MgZrCo4 in F-43m; AM05; net magnetization: 0.5 μB per atom
MnVCo6Al4 in #139; TASK (remark: doubtful); net magnetization: 0.5 μB per atom